Within HSE, monoclinic NiMnLa₂O₆(010) surface (5.4 Å thick layer) is found to have a highest spin magnetic moment among all atomic sites of 2.684 μ_B. Within MVS, Ta2Si (space group I4/mcm) is found to have a N(E) within ~0.4 eV of EF of 0.493 states/eV per atom.